First-principles data

We ran DFT (r2SCAN) on W (Im-3m) (fully relaxed (112)[-1-11] shear deformation) and found that its shortest W–W bond length at peak stress among bonds present in the unstrained crystal is 2.66 Å and its length of the longest original W–W bond at the stress maximum is 3.46 Å.
We ran PBEsol ΔSCF on r2SCAN+rVV10 geometries on a C atom (bonded to 3 H and N; one of 8 alike) of intact adsorbed Mo(NMe2)4 on bare Ru(0001) slab (areal coverage of 0.99 per square nanometer) (remark: its lab check passed, but had no case like this) and found that its C 1s binding energy (referenced to the Fermi level, calibrated to one measured line) is 285.42 eV.
We ran HSE06 on r2SCAN geometries on an O atom (bonded to 1 Ga and 2 Zn; to 1 In, 1 Ga and 2 Zn without the defect; 2.63 Å from the defect) at an O vacancy (charge 0; the missing O was bonded to 1 Ga and 2 Zn; nearest metals Zn at 1.5 Å, Ga at 1.7 Å, Zn at 1.9 Å, Zn at 3.2 Å and Zn at 3.5 Å) in a-InGaZnO4 obtained at a quenching rate of 3 K ps⁻¹ (remark: such values missed their lab check; a learned potential made the glass) and found that its ¹⁷O quadrupolar coupling constant C_Q is 3.81 MHz.
When an In atom (bonded to 6 O; to 5 O without the defect; 3.03 Å from the defect) at interstitial H (charge -1; as a hydroxyl; nearest metals Ga at 2.4 Å, In at 2.7 Å, In at 2.7 Å, In at 2.8 Å and In at 2.8 Å) in non-crystalline In–Ga–Zn oxide with [In]:[Ga]:[Zn] = 2:1:1 is calculated with DFT (r2SCAN) (remark: not checked against measurements; a learned potential made the glass; metals trap two of the electrons, and in HSE06 such forms are almost never as stable as charge +1; without the cell's charged background, about 0.2 eV higher per unit of positive charge; with the core hole its sign may differ), the initial-state In 1s core-level binding energy shift relative to the In average in the defect-free film is -0.33 eV and the initial-state In 1s core-level binding energy shift relative to the same atom in the defect-free structure is -0.47 eV.
When the etch step (*O)3Si(CF3) + HCl(g) → (*O)3SiCl + CHF3(g) (HCl replacing CF3) on α-cristobalite SiO2(101) at a single-silanol coverage of 4.9 groups/nm² (1.63 nm² surface cell) is calculated with transition-state theory on r2SCAN+rVV10 (remark: this method missed its lab check on barriers), the common logarithm of the rate in s⁻¹ per empty site for crossing the barrier from the gas at 1 Torr and 25 °C is -34.7, the common logarithm of the rate in s⁻¹ per empty site for crossing the barrier from the gas at 1 Torr and 250 °C is -18.5, the common logarithm of the rate in s⁻¹ per empty site for crossing the barrier from the gas at 1 Torr and 600 °C is -9.8, the log10 of the elementary-step rate constant in s⁻¹ from the adsorbed state at T = 25 °C is -29.3, the log10 of the elementary-step rate constant in s⁻¹ from the adsorbed state at T = 250 °C is -11.4 and the log10 of the elementary-step rate constant in s⁻¹ from the adsorbed state at T = 600 °C is -1.9.
We ran r2SCAN on r2SCAN+rVV10 geometries on a Ru atom (in C7H10Ru; bonded to H and 5 C, and to 2 Si of the surface) of the adsorbed product of the step Si-H* + Ru(EtCp)(dmpd) → Si-Ru(EtCp)* + Hdmpd (dmpd = 2,4-dimethylpentadienyl) on H-covered Si(100)-p(2×1) with all dimers doubly occupied (one H per dimer Si) (areal coverage of 0.85 per square nanometer) (remark: the product may have lower forms; less sure, as electrons probably drifted into a level that the hole pulls down) and found that its q_Bader(Ru) with the core hole (hole charge included) is -0.05 e and its screening electrons gained by the adsorbate with the core hole (Bader count, which overstates charge transfer) is 0.67.
When atomic hydrogen adsorbed as a layer on Ni(111) (surface cell area 0.85 nm²) is calculated with rev-vdW-DF2, the work function at a coverage of 9.4 per nm² is 5.41 eV, the average net Bader charge on each adsorbate at 9.4 nm^-2 is -0.23 e, the work function at a coverage of 11.8 per nm² is 5.40 eV, the average net Bader charge on each adsorbate at 11.8 nm^-2 is -0.22 e, the work function at a coverage of 14.2 per nm² is 5.37 eV and the average net Bader charge on each adsorbate at 14.2 nm^-2 is -0.21 e.
We ran RPBE on a single copper adatom on Co(0001) whose surface layer is a quarter Mg (remark: the added element's arrangement is assumed) and found that its nearest-neighbor Co distance at the lowest-energy site is 2.45 Å, its vertical distance above the outermost atom of the clean surface, at the minimum-energy site is 1.05 Å, its Bader charge at the most stable site is -0.40 e and its magnitude of the adatom's Hirshfeld magnetic moment (spin only) at the lowest-energy site is 0.04 μ_B.
When the reaction O-SiMe3* + TiCl4 → O-TiCl3* + SiMe3Cl (inhibitor's displacement; following O-H* + SiMe3(NMe2) → O-SiMe3* + HNMe2; the grafted Si is bonded to one O of the surface) on hydroxylated α-Al2O3(0001), with 15.3 bridging OH per nm² (1.37 nm² cell) is calculated with HSE06-D3(BJ)//r2SCAN+rVV10 (remark: not checked against measurements; other bonds change too), the overall reaction energy, from separated reactants to separated products is 0.32 eV, the E(adsorbed products) − E(separated reactants), before desorption is -0.46 eV and the E_des (product) is 0.78 eV.
We ran DFT (r2SCAN) on LiIrGa2 (Fm-3m) (remark: not checked against measurements) and found that its AFS (sum of spin-up and spin-down) is 36.9 Å⁻², its mean Fermi velocity vF is 9.60 ×10⁵ m/s and its DOS at EF is 0.355 states/(eV atom).
When the reaction O-H* + ZrCp(NMe2)3 → O-Zr(C5H5)(NMe2)2* + HNMe2 (first ligand exchange) on hydroxylated monoclinic ZrO2(001), with 7.5 bridging OH per nm² (1.07 nm² cell) is calculated with rev-vdW-DF2//r2SCAN+rVV10 (remark: r2SCAN+rVV10 missed its lab check on barriers; includes a rearrangement after desorption), the overall energy barrier including desorption (largest rise from any state to a later one) is 0.10 eV.
We ran harmonic transition-state theory on rev-vdW-DF2 on the reaction TiCpCl3* + SiCl3* → TiCpCl2* + SiCl4* on Si-terminated C54-TiSi2(111) (remark: this method missed its lab check on barriers; DFT didn't follow the whole path; further bonds break past the saddle) and found that its base-10 logarithm of the per-site forward rate constant in s⁻¹ at 200 °C and unit coverages is 5.5, its base-10 logarithm of the per-site forward rate constant in s⁻¹ at 300 °C and unit coverages is 6.6, its base-10 logarithm of the per-site forward rate constant in s⁻¹ at 400 °C and unit coverages is 7.3 and its log10 of the reverse rate coefficient in s⁻¹ per surface site at 300 °C, for unit coverages of the reacting species is 10.9.
When interstitial vanadium (V, which isn't a vacancy) in zinc-blende SiGe (F-43m) (an ordered alloy, net spin 3 μB at charge +2 and 4 μB at charge +1) is calculated with hybrid DFT (HSE06) (remark: such values missed their lab check), the Franck–Condon relaxation energy in charge state +2 after a vertical transition from charge state +1 is 0.01 eV, the SHR in charge state +2, from the geometry of charge state +1 is 0.68, the effective vibrational energy ħΩ of the charge +2 state along the +2/+1 configuration coordinate is 22 meV, the Franck–Condon relaxation energy in charge state +1 after a vertical transition from charge state +2 is 0.01 eV, the SHR in charge state +1, from the geometry of charge state +2 is 0.68 and the effective vibrational energy ħΩ of the charge +1 state along the +2/+1 configuration coordinate is 22 meV.
When CoSi2 (Fm-3m) (fluorite-type structure, in uniaxial strain normal to (110), lateral lattice held) is calculated with DFT (r2SCAN), the frequency of the softest non-translational phonon mode in a small supercell under 12% tensile strain (negative values denote imaginary modes) is 1.41 THz.
When the gas-phase reaction RuCpCl(CO)2 → RuCp(CO)2 + Cl is calculated with ωB97M-V//PBE0-D3(BJ) in PySCF (remark: not checked against measurements), the enthalpy of bond dissociation at 298 K is 329.6 kJ mol⁻¹.
When aluminum in an interstitial position (Al_i) in zinc-blende ZnSe (F-43m) is calculated with hybrid DFT (HSE06) (remark: this charge state isn't settled), the distance between Al and its nearest neighbor Se in the +3 charge state is 2.39 Å.
We ran ωB97M-V//ωB97X-D3(BJ) on the gas-phase reaction HfCl4 + SiH3OH → Hf(OSiH3)Cl3 + HCl (second reactant: a molecular model of a lone silanol, in its smallest model; surface modeled: silica) and found that its transmission coefficient κ (Eckart tunneling, highest TS, 100 °C) is 1, its transmission coefficient κ (Eckart tunneling, highest TS, 200 °C) is 1, its transmission coefficient κ (Eckart tunneling, highest TS, 300 °C) is 1 and its transmission coefficient κ (Eckart tunneling, highest TS, 400 °C) is 1.
We ran DFT (r2SCAN) on a Zn atom (bonded to 4 O at 1.89 to 2.42 Å) in non-crystalline In–Ga–Zn oxide with [In]:[Ga]:[Zn] = 1:1:4 (non-defective cell, melt-quench realization 4) (remark: such values missed their lab check; a learned potential made the glass) and found that its ⁶⁷Zn quadrupolar coupling constant C_Q is 41.7 MHz and its quadrupolar asymmetry parameter ηQ is 0.34.
When an O atom (bonded to 1 H at 1.01 Å, 1 Ga at 1.90 Å and 1 In at 2.17 Å; bonded to the added H; 6.8 Å into the amorphous InGaZnO4 from the interface) at an O vacancy with added H (charge +3; 6.3 Å into the amorphous InGaZnO4 from the interface) in a stack of a-SiO2-coated a-InGaZnO4 is calculated with PBEsol ΔSCF on HSE06 geometries (remark: atoms' shifts narrowly missed their lab check; one small model of the interface; includes a wider rearrangement of the stack; atoms move off their sites; the passivant doesn't stay bonded at the defect), the O 1s core-electron binding energy shift (ΔCEBE), zeroed at the interior average of the amorphous InGaZnO4 film without the defect is 1.71 eV, the initial-state contribution to the O 1s core-level shift relative to the mean line position inside defect-free amorphous InGaZnO4 is 1.09 eV and the O 1s final-state shift, referenced to the mean peak position in the interior of the pristine amorphous InGaZnO4 is 0.62 eV.
When interstitial nitrogen (N_i) in wurtzite AlN (charge -2, spin 1/2, about Cs symmetry, nucleus: N with 4 Al at 1.82 to 1.97 Å, 2.46 Å from the atom with the most spin) is calculated with r2SCAN on HSE06 geometries (remark: this charge is never the stable one; in a test radical the isotropic part was over 25% off the all-electron value), the ¹⁴N isotropic hyperfine coupling constant is 18.6 MHz and the axial part b of the ¹⁴N hyperfine interaction (A∥ = a_iso + 2b) is 3.17 MHz.
We ran PBE0-D3(BJ)/SMD//B3LYP-D4 on the aqueous cleavage of the Si-N bond of SiH3-NHSiH3 (a cluster model of hydrogen-rich nitride or polysilazane) by water (3 further explicit waters, in pure water, associative path) (remark: this method missed its lab check) and found that its complexation free energy at 25 °C (reactant complex minus separated reactants) is 17.9 kJ mol⁻¹, its Gibbs free energy of the first transition state (Si-O bond formation and 4 H transfers) relative to the separated reactants at 25 °C is 88.2 kJ mol⁻¹, its Gibbs free energy of the first intermediate (adduct) relative to the separated reactants at 25 °C is 9.9 kJ mol⁻¹, its G_rel(TS2) at 25 °C (Si–O bond making, isolated reactants = 0) is 90.0 kJ mol⁻¹, its ΔG(IM2) relative to isolated reactants (adduct, T = 25 °C) is 73.3 kJ mol⁻¹ and its relative Gibbs energy of the post-reaction complex (25 °C, separated reactants as zero) is -7.4 kJ mol⁻¹.
We ran LDA on rescaled PBEsol geometries on the (223) surface of Al3Sc (L12 structure, unreconstructed, vicinal to (111), second lowest-energy edge termination in PBEsol at midway chemical potentials, whose least coordinated atom is Al with 7 neighbours, with 0.33 fewer Sc atoms per period than the crystal and its terraces would have) (remark: not checked against measurements) and found that its work function φ is 4.33 eV.
When the elementary step MoCl4* → MoCl3* + Cl* on Si-covered Mo(110) with 10.7 preadsorbed Si atoms per nm² (surface cell area 1.12 nm²) is calculated with rev-vdW-DF2, the Mo-Cl bond length in the transition state (breaking bond) is 3.05 Å, the abs(ν_imag) at the TS, rigid slab is 29 cm^-1, the Bader charge on the adsorbate in the transition state (net) is -0.87 e and the zero-point vibrational energy correction to the forward reaction barrier is -0.01 eV.
We ran DFT (r2SCAN) on Si substituting for Al at the Σ5 (310)[001] symmetric tilt grain boundary in CsCl-type RuAl (one solute atom per 0.84 nm²) (remark: not checked against measurements) and found that its segregation energy at the most stable site, relative to a substitutional site in bulk RuAl (negative = favorable segregation) is -0.28 eV.
We ran DFT (r2SCAN) on Zn-Si co-doped wurtzite AlN with 8.33% Zn and 8.33% Si on the cation sites ((0001) film, biaxial strain ε = -1%, one Al40Zn4Si4N48 quasirandom cell, lowest-lying unconstrained +P to −P path found, 48 f.u.) (remark: not checked against measurements) and found that its ferroelectric switching energy barrier is 90.1 meV per formula unit.
When gaseous SeH (name: selenium monohydride) is calculated with ωB97M-V//ωB97X-D3(BJ), the adiabatic EA is 2.07 eV.
When CH3C(CH2)NCCH3 adsorbed on Al-terminated θ-CuAl2(001) is calculated with rev-vdW-DF2 (remark: this method missed its lab check), the E_form (ref. CH4(g), NH3(g), H2(g)) is 3.96 eV.
When a 2-atom platinum cluster supported on bare β-Mo2N(001) (lowest-energy geometry found, no chemical reaction with the support) is calculated with RPBE (remark: the same calculation in r2SCAN+rVV10 missed its lab check; rests on an intact structure that is metastable against reacting with the surface; the flat form may be barely stable, or a saddle), the cluster binding energy per atom vs. separated adatoms on the surface (positive = bound) is -0.78 eV, the energy cost of splitting off one atom as an isolated adatom is -1.56 eV, the formation energy per atom with respect to bulk metal is 0.48 eV and the per-atom atomisation energy of the adsorbed cluster into gas-phase atoms, leaving the clean slab is 4.35 eV.
When the gas-phase reaction SiCl3OH → SiCl2O + HCl is calculated with optB88-vdW//ωB97M-V (remark: the same calculation in ωB97M-V missed its lab check on main-group barriers; the saddle lies below the separated products), the activation enthalpy of an individual reaction step at 298 K is 220.7 kJ mol⁻¹.
We ran ωB97M-V//r2SCAN+rVV10 on the reaction Al(NH3)2* + 3 F* → Al vacancy + AlF3(NH3)2(g) at a top Al atom (originally bonded to 5 F) on α-AlF3(01-12), five-coordinated site (1.92 nm² surface cell) (remark: not checked against measurements; a state may be metastable) and found that its desorption energy of the etching product is 4.81 eV.
We ran DFT (r2SCAN) on Mo on Al's site in a stack of amorphous Al2O3 between Mo(110) electrodes (interface 1, 2.3 Å from the electrode's outer plane, site bound to 4 O, 8.9×10¹³ /cm²) (remark: one site in one model; the defect moves or rebonds away from this site; includes another atom's leaving its site; includes a wider rearrangement of the stack; only its sign was checked against measurements) and found that its shift in electron barrier height (positive if the EWF increases) is -0.13 eV.
When RbAu4In6 (P-6m2) (r²SCAN geometry) is calculated with PBEsol + Boltzmann transport with a constant mean free path (remark: not checked against measurements), the transverse Lorentz-force magnetoresistance Δρ/ρ (mean over three axes, B × MFP = 100 T nm) is 4.0 %, the transverse Lorentz-force magnetoresistance Δρ/ρ (mean over three axes, B × MFP = 1000 T nm) is 83 %, the longitudinal orbital MR (three-axis average, field × mean free path = 100 T nm) is 1.5 % and the longitudinal orbital MR (three-axis average, field × mean free path = 1000 T nm) is 23 %.